crystal & space group & system & method & remark & defect formation energy [eV] \\
\hline
ZrGaSe & P4/nmm & neutral Se-on-Ga antisite, 24-atom cell, from the pure elements & PET-MAD-S 1.6 (machine-learned potential) & - & -0.88 \\
Au₂Cu₂Sn & I4mm & neutral Cu-on-Au antisite defect (10-fold site), 25-atom supercell, elemental reference states & GGA-PBEsol & - & 0.41 \\
Ca₆Sn₂O & P3̄m1 & neutral Ca monovacancy, 27-atom supercell, elemental reference states & PET-OMAD-S (machine-learned potential) & - & 0.88 \\
Cd₄ZnS₄Te & Imm2 & neutral S monovacancy (site 4 of 4), 30-atom supercell, elemental reference states & GGA-PBEsol & - & 2.86 \\
Ca₂Ni₃GaGe₄ & P4̄m2 & neutral Ni monovacancy (5-fold site), 30-atom supercell, elemental reference states & r²SCAN & - & 1.08 \\
Na₂FeSe₂ & Ibam & neutral Se monovacancy, 30-atom supercell, elemental reference states & vdW-DF2 & not the ground state; doubtful: it includes the strain energy of another functional's geometry & 3.11 \\
ordered Ge₀.₂₅Si₀.₇₅ & Pmmn & neutral Si monovacancy (next to 1 Ge and 3 Si), Si-rich limit, 32-atom supercell & DFT-LDA & - & 3.47 \\
Fe₂CoAl₄ & I4/mmm & neutral Co monovacancy, 28-atom supercell, elemental reference states & GGA-PBEsol & - & 1.19 \\
GeSi4C4Sn & I-4 & neutral Si vacancy, 40-atom cell, from the pure elements & SevenNet-0 (machine-learned potential) & - & 1.44 \\
cesium hexafluoroiridate(IV) & Fm3̄m & neutral Ir monovacancy, 36-atom supercell, elemental reference states & GGA-PBEsol & - & 7.28 \\
Co₂Pt₅Ni₅ & C2/m & neutral interstitial N atom, 36-atom supercell, elemental reference states & r²SCAN & - & 1.56 \\
PtCuAl & P3̄m1 & neutral Al monovacancy, 36-atom supercell, elemental reference states & r²SCAN+D3(BJ)-ATM & - & 2.43 \\
Cd4Zn4SSe7 & P3m1 & neutral Se vacancy (site 7 of 7), 48-atom cell, from the pure elements & SevenNet-l3i5 (machine-learned potential) & - & 3.19 \\
SrB2MnO6 & R-3 & neutral O vacancy, 40-atom cell, from the pure elements & r²SCAN & - & 2.78 \\
PtIn₆ & P4/mmm & neutral Pt monovacancy, Pt-rich limit, 28-atom supercell & PET-OMat-S (machine-learned potential) & doubtful: it relaxed to a cell whose proportions differ from the given one's by over 8% & 1.52 \\
Zr₅AlSn₃ & P6₃/mcm & neutral Zr monovacancy (7-fold site), 36-atom supercell, elemental reference states & GGA-PBEsol & - & 2.51 \\
CrGa₃ & P4₂/mnm & neutral Ga-on-Cr antisite defect, Ga-rich limit, 32-atom supercell & r²SCAN & - & 1.79 \\
Ti₃Ag₃S₈ & R3̄m & neutral Ag monovacancy (6-fold site), 28-atom supercell, elemental reference states & r²SCAN & - & 0.72 \\
HfIr₄Al₃ & P4/mmm & neutral Ir monovacancy, 32-atom supercell, elemental reference states & SevenNet-0 (machine-learned potential) & - & 1.34 \\
ordered Mg₀.₁₂₅Zn₀.₈₇₅S & P3m1 & neutral Zn monovacancy (site 1 of 3), 32-atom supercell, elemental reference states & N12 & - & 4.38 \\
Ga₃AlNAs₃ & Pm & neutral Al-on-Ga antisite defect (site 3 of 3), 32-atom supercell, elemental reference states & HSE & doubtful: it includes the strain energy of another functional's geometry & -0.71 \\
Lu2GeSiO7 & Cm & neutral O vacancy (site 3 of 5), 33-atom cell, from the pure elements & HSE & - & 4.48 \\
MgBi4O8 & P-1 & neutral Bi vacancy (site 2 of 3), 26-atom cell, from the pure elements & mBEEF & doubtful: it includes the strain energy of another functional's geometry & 5.45 \\
Ag₅Al₃ & Cm & neutral interstitial H atom, Ag-rich limit, 32-atom supercell & vdW-DF & doubtful: it includes the strain energy of another functional's geometry & 1.25 \\
Ru₄Ir & R3̄m & neutral interstitial N atom, Ru-rich limit, 35-atom supercell & GGA-PBEsol & - & 0.29 \\
NbPtGe & P2₁/m & neutral Pt monovacancy (next to 4 Ge), 36-atom supercell, elemental reference states & PET-OMAD-S (machine-learned potential) & - & 1.14 \\
Gd₆BiO₁₂ & R3̄ & neutral interstitial Cu atom, 38-atom supercell, elemental reference states & GGA-PBEsol & - & -0.64 \\
Pt₃TeS₄Se & - & neutral S monovacancy (site 2 of 2) in a sheet, 36-atom supercell, elemental reference states & HSE & - & 1.93 \\
WCo₂Ni & P4/mmm & neutral Co-on-W antisite defect, 32-atom supercell, elemental reference states & PET-OMat-S (machine-learned potential) & - & 0.20 \\
SnGeSe4 & P-42c & neutral Ge vacancy, 24-atom cell, from the pure elements & r²SCAN & - & 1.49 \\
Zn6S5Se & P31m & neutral Zn vacancy (site 2 of 3), 36-atom cell, from the pure elements & rev-vdW-DF2 & doubtful: it includes the strain energy of another functional's geometry & 3.77 \\
HgP₂ & P3̄m1 & neutral Hg monovacancy, P-rich limit, 27-atom supercell & HSE06+D3(BJ) & doubtful: it includes the strain energy of another functional's geometry & 0.74 \\